Calculated properties

Within PBE+SOC, a freestanding sheet of TaNbS$_2$Se$_2$ (remark: doubtful) is found to have a density of states within about 0.4 eV of the Fermi energy of 0.638 states/eV per atom.
Within PW91, intermetallic Ag$_2$Cu$_3$Al$_5$ in C2/m is found to have a density of states within about 0.4 eV of the Fermi energy of 0.227 states/eV per atom.
Within PBE, titanium at the tantalum position (site 1 of 2) in TaSiC$_2$ in P3m1 (under +1.5% of biaxial strain in the (0001) plane (on the ordered crystal's own axes), 1 in 8) is found to have a density of states within about 0.4 eV of the Fermi energy of 0.236 states/eV per atom.
A freestanding sheet of WNbS$_2$Se$_2$ was studied in r²SCAN, where its density of states within about 0.4 eV of the Fermi energy equals 0.443 states/eV per atom.
Within r²SCAN, copper at the cobalt position in intermetallic RuCoPtNi in P4mm (25% Cu) (remark: doubtful) is found to have a density of states within about 0.4 eV of the Fermi energy of 1.092 states/eV per atom, a degree of spin polarisation around E$_F$ of -6.28 %, a total magnetic moment per cell of 4.848 μ_B and a largest local magnetic moment (spin contribution) of 1.939 μ_B.
4H-niobium diselenide in P$\bar{6}$m2 was studied in PBEsol (remark: doubtful), where its density of states within about 0.4 eV of the Fermi energy equals 0.703 states/eV per atom.
Within r²SCAN, Zr substituting for Ta in TaWMo in I4mm (1 in 9) is found to have a density of states within about 0.4 eV of the Fermi energy of 0.441 states/eV per atom.
Arsenic at the silicon position (4-fold site) in zirconium copper silicide (ZrCuSi$_2$) in P4/nmm (under -1% of biaxial strain in the (001) plane (on the ordered crystal's own axes), 1 in 16) was studied in LDA, where its density of states within about 0.4 eV of the Fermi energy equals 0.300 states/eV per atom.
Within PBEsol, titanium at the niobium position in intermetallic NbMo$_2$Al in Ama2 (12.5% Ti) is found to have a density of states within about 0.4 eV of the Fermi energy of 0.673 states/eV per atom.
intermetallic MnFe in Pm$\bar{3}$m was studied in LDA, where its density of states within about 0.4 eV of the Fermi energy equals 1.416 states/eV per atom, its degree of spin polarisation around E$_F$ equals 45.83 % and its largest local magnetic moment (spin contribution) equals 1.569 μ_B.
NbMoS4 in P-6m2 was studied in r²SCAN (remark: doubtful: the average over energy may be far from the value at the Fermi level itself, and can even change the other way), where its density of states within about 0.4 eV of the Fermi energy equals 0.359 states/eV per atom.
Within PBEsol, Cr3Si-type triniobium aluminide is found to have a density of states within about 0.4 eV of the Fermi energy of 1.279 states/eV per atom.
zirconium platinum silicide (ZrPtSi$_2$) in Pmma was studied in WC, where its density of states within about 0.4 eV of the Fermi energy equals 0.519 states/eV per atom.
Within r²SCAN+D3(BJ), bromine at the sulfur position (site 4 of 4) in Sn$_2$S$_2$SeTe in P1 (1 in 8) is found to have a density of states within about 0.4 eV of the Fermi energy of 0.222 states/eV per atom.
Within PBE, cobalt nickel silicide (Co$_3$NiSi$_8$) in I4/mmm is found to have a density of states within about 0.4 eV of the Fermi energy of 0.274 states/eV per atom.
Within PBE, Sc2AlRu in P4/mmm is found to have a density of states within about 0.4 eV of the Fermi energy of 0.503 states/eV per atom, a Hill shear modulus of 59.50 GPa, a VRH Young's modulus of 151.2 GPa, a Poisson's ratio (Hill) of 0.271, a longitudinal sound velocity v$_l$ (polycrystalline) of 6.107 km s⁻¹ and a transverse wave speed c$_T$ in a polycrystalline solid of 3.425 km s⁻¹.
Within r²SCAN+SOC, Ta substituting for Ti in FeB-type TiSi in Pnma (6.25% Ta) (remark: doubtful: the average over energy may be far from the value at the Fermi level itself, and can even change the other way) is found to have a density of states within about 0.4 eV of the Fermi energy of 0.376 states/eV per atom.
Within vdW-DF-C09, SrGa2 in P6/mmm is found to have a density of states within about 0.4 eV of the Fermi energy of 0.414 states/eV per atom.
Chlorine at the carbon position in hafnium zirconium carbide (HfZrC$_2$) in R$\bar{3}$m (1 in 32) was studied in r²SCAN (remark: doubtful: the k-mesh, or the interpolation on it, may be too coarse), where its density of states within about 0.4 eV of the Fermi energy equals 0.158 states/eV per atom.
Bromine at the oxygen position (next to 2 Ta and 1 W) in tantalum tungsten oxide (TaWO$_4$) in Cmmm (3.12% Br) was studied in WC, where its density of states within about 0.4 eV of the Fermi energy equals 0.425 states/eV per atom.
Within PBEsol, InBP2 in R3m is found to have a density of states within about 0.4 eV of the Fermi energy of 0.126 states/eV per atom.
Si$_4$Ge$_3$C in P$\bar{4}$3m was studied in PBEsol, where its density of states within about 0.4 eV of the Fermi energy equals 0.104 states/eV per atom.
2H-tantalum disulfide was studied in PBE+D3(BJ) (remark: doubtful), where its density of states within about 0.4 eV of the Fermi energy equals 0.609 states/eV per atom.
Within r²SCAN, Pt$_4$GeSi in C2/m is found to have a density of states within about 0.4 eV of the Fermi energy of 0.259 states/eV per atom.
The neutral nitrogen vacancy (next to 6 Ti) in tungsten titanium nitride (WTi$_3$N$_4$) in P$\bar{3}$m1 (32-atom cell) was studied in PBE, where its density of states within about 0.4 eV of the Fermi energy equals 0.458 states/eV per atom.
Within PBE, neutral nickel on the silicon site in platinum nickel silicide (PtNiSi) in I$\bar{4}$m2 (24-atom cell) is found to have a density of states within about 0.4 eV of the Fermi energy of 0.547 states/eV per atom.
Within PBEsol, the neutral germanium vacancy in GeSb$_2$Se$_4$ in R$\bar{3}$m (28-atom cell) is found to have a density of states within about 0.4 eV of the Fermi energy of 0.380 states/eV per atom.
Within r²SCAN+rVV10, intermetallic AuCdSn$_2$ in P$\bar{3}$m1 is found to have a density of states within about 0.4 eV of the Fermi energy of 0.346 states/eV per atom.
A neutral Mg interstitial in MgAl2 in P-3m1 (24-atom cell) was studied in LDA, where its density of states within about 0.4 eV of the Fermi energy equals 0.398 states/eV per atom.
Within PBEsol, neutral tin on the germanium site in Sn$_2$CGe in R3m (28-atom cell) is found to have a density of states within about 0.4 eV of the Fermi energy of 0.233 states/eV per atom.
Pt$_3$Se$_4$S$_2$ in R3 was studied in r²SCAN+rVV10, where its density of states within about 0.4 eV of the Fermi energy equals 0.176 states/eV per atom.
Within PBEsol, intermetallic NbRu$_2$Al in P4/mmm is found to have a density of states within about 0.4 eV of the Fermi energy of 0.304 states/eV per atom.